Simulation summary

PBE+U run on ordered Ba0.25Ca0.75MnF4 (space group Cm) finished: calculated k-mesh bandgap (can be wider than the actual bandgap, values under 0.1 eV given as 0) = 3.44 eV
r2SCAN run on ScBiFe2O6 (space group R3) finished: calculated k-mesh bandgap (can be wider than the actual bandgap, values under 0.1 eV given as 0) = 1.78 eV
PBE+U run on Na2ScCoF7 (space group C2/m) finished: calculated k-mesh bandgap (can be wider than the actual bandgap, values under 0.1 eV given as 0) = 3.43 eV
r2SCAN run on Mg2NiGaO5 (space group Ima2) finished: calculated k-mesh bandgap (can be wider than the actual bandgap, values under 0.1 eV given as 0) = 0.00 eV
PBE run on Sm10FeCd3 (space group P6_3/mmc) (remark: 4f levels left out) finished: calculated k-mesh bandgap (can be wider than the actual bandgap, values under 0.1 eV given as 0) = 0.00 eV
PBE+U run on CuCdNiF6 (space group P-31c) finished: calculated k-mesh bandgap (can be wider than the actual bandgap, values under 0.1 eV given as 0) = 0.00 eV
PBE+U run on Ag6Cr2GeF18 (space group P321) finished: calculated k-mesh bandgap (can be wider than the actual bandgap, values under 0.1 eV given as 0) = 0.00 eV